Computed values

Q: What does DFT-r2SCAN give for Ti₂Fe₂Rh₂InAl (P4̄m2)?
A: The ħω_p (intraband, unscreened) is 2.81 eV, the lowest of the three principal unscreened plasma energies is 2.69 eV, the lowest plasmon energy ħω_pl is 15.53 eV, the solar absorptance at zero transmittance is 46 %, the VLT (10 nm film) is 22 % and the width of the hyperbolic frequency range is 0.00 eV.